DFT results

A Cl atom (in AlCl2; bonded to Al) of the adsorbed product of the step O-H* + AlCl3 → O-AlCl2* + HCl on (010) β-Ga2O3 hydroxylated to 5.8 bridging and 5.8 terminal OH/nm² (surface coverage 0.73 nm⁻²) was studied in PBEsol ΔSCF on r2SCAN+rVV10 geometries (remark: its lab check passed, but had no case like this; the product may have lower forms), where its Cl 2p3/2 binding energy (referenced to the vacuum level of the adsorbate-free surface, calibrated to one measured line) equals 203.38 eV. A Cl atom (bonded to 2 In of the surface) of reacted SiHCl3 (split into Cl2HSi (on O) and Cl (on In)) on pristine bixbyite-type In2O3(111) (surface coverage 0.56 nm⁻²) was studied in r2SCAN ΔSCF on r2SCAN+rVV10 geometries (remark: its lab check passed, but had no case like this; other products may be lower), where its Cl 2p3/2 binding energy (referenced to the vacuum level of the adsorbate-free surface, calibrated to one measured line) equals 203.37 eV. A Cl atom (bonded to Ti; Cl-Ti 2.19 Å) of intact adsorbed TiCl4 on a-HfO2 with F coverage of 6.7 nm⁻² (surface coverage 0.84 nm⁻²) was studied in PBEsol ΔSCF on r2SCAN+rVV10 geometries (remark: its lab check passed, but had no case like this; one small patch, and a learned potential made the glass; the surface is metastable, as it has a lower form; a bond of the surface opens), where its Cl 2p3/2 binding energy (referenced to the vacuum level of the adsorbate-free surface, calibrated to one measured line) equals 204.15 eV. A Cl atom (in Cl3Zr; bonded to Zr, and to Al of the surface) of reacted ZrCl4 (split into Cl3Zr (on Al and O) and Cl (on Al)) on bare a-Al2O3 (surface coverage 0.90 nm⁻²) was studied in r2SCAN ΔSCF on r2SCAN+rVV10 geometries (remark: its lab check passed, but had no case like this; one small patch, and a learned potential made the glass; other products may be lower), where its Cl 2p3/2 binding energy (referenced to the vacuum level of the adsorbate-free surface, calibrated to one measured line) equals 206.05 eV. Within r2SCAN ΔSCF on r2SCAN+rVV10 geometries, a Cl atom (bonded to P and In of the surface) of reacted ClF3 (split into Cl (on In and P), 2 × F (on In) and F (on P)) on clean InP(110) (surface coverage 0.68 nm⁻²) (remark: its lab check passed, but had no case like this; other products may be lower) is found to have a Cl 2p3/2 binding energy (referenced to the vacuum level of the adsorbate-free surface, calibrated to one measured line) of 204.91 eV. Within PBEsol ΔSCF on r2SCAN+rVV10 geometries, a Cl atom (bonded to Hf; Cl-Hf 2.30 Å) of intact adsorbed HfCl4 on (2×2) adatom and rest-atom reconstruction of bare Si(111) (surface coverage 0.65 nm⁻²) (remark: its lab check passed, but had no case like this; the real surface's full reconstruction is left out; partly dissociated, with a bond stretched by over 18%; at best metastable, as a reacted form is lower) is found to have a Cl 2p3/2 binding energy (referenced to the vacuum level of the adsorbate-free surface, calibrated to one measured line) of 204.11 eV. Within PBEsol ΔSCF on r2SCAN+rVV10 geometries, a Cl atom (bonded to W, and to Ir of the surface; Cl-W 2.78 Å, Cl-surface Ir 2.38 Å) of intact adsorbed WOCl4 on pristine Ir(111) (surface coverage 0.98 nm⁻²) (remark: its lab check passed, but had no case like this; partly dissociated, with a bond stretched by over 18%; at best metastable, as a reacted form is lower) is found to have a Cl 2p3/2 BE (vs. EF, one-point calibration to experiment) of 197.84 eV. A Cl atom (no bond to the surface; accepting an H bond from O) of reacted Cl2 (split into Cl (on Ge) and Cl (with no bond to the surface)) on Ge(100)-(2×1), with one OH and one H on each dimer, and every OH on the same side of the row (coverage 0.78 per nm²) was studied in HSE06 ΔSCF on r2SCAN+rVV10 geometries (remark: other products may be lower), where its Cl 2p3/2 binding energy (referenced to the vacuum level of the adsorbate-free surface, calibrated to one measured line) equals 201.74 eV.